Compound, Space group, Functional, Result
D88 Ti5Si3, -, RPBE, spin moment of Ti 0.00 μB
Heusler Pd2TiIn, -, hybrid DFT (HSE06), spin moment of Ti 0.65 μB
half-Heusler TiCoSb, -, PBE+U, spin moment of Ti 0.00 μB; spin moment of Co 0.00 μB
B2 TiCo, Pm-3m, RPBE, spin moment of Ti 0.08 μB; spin moment of Co 1.07 μB